Al2As3PSr3 (C2), -1.2% axial strain in the [100] direction | DFT-PBEsol | lowest optical phonon at the zone centre (negative if imaginary): 55.38 cm⁻¹
C15 Cr2Nb (Fd-3m) | r2SCAN+rVV10 | formation energy: 0.14 eV per atom; vs measured: formation enthalpy -5 kcal/mol (298 K)
VRuCo2 (P4/mmm) | DFT-HSE06 | calculated band gap: 0.00 eV
Ag2HgSe3SiTe (Cm), under biaxial strain of -0.75% in the (001) plane | DFT-PBEsol | density of states within about 0.2 eV of the Fermi level: 0.059 states/eV per atom | energy relative to the unstrained cell: 0.388 meV/atom | mean in-plane stress, positive in tension: -0.318 GPa
Hf2TiRh (P4/mmm) | PET-OMat-S (machine-learned potential) | shear modulus (Hill average): 47.03 GPa | Young's modulus (Hill average): 126.1 GPa | elastic constant C11: 182.8 GPa | elastic constant C12: 115.9 GPa | elastic constant C13: 107.1 GPa | elastic constant C33: 163.8 GPa
AlAuS3Sr (Cmcm) | r2SCAN+SOC | formation energy: -1.19 eV per atom
Rb2HfCl4Br2 (I4/m) | PET-OMat-S+D3(BJ) (machine-learned potential) | elastic constant C44: 6.48 GPa | Poisson's ratio (Hill average): 0.314 | longitudinal speed of sound in a polycrystal: 2.293 km/s | transverse speed of sound in a polycrystal: 1.195 km/s | elastic Debye temperature: 127.1 K
Hg4SSe3 (R-3m) | mTASK (remark: doubtful) | density of states within about 0.2 eV of the Fermi level: 0.423 states/eV per atom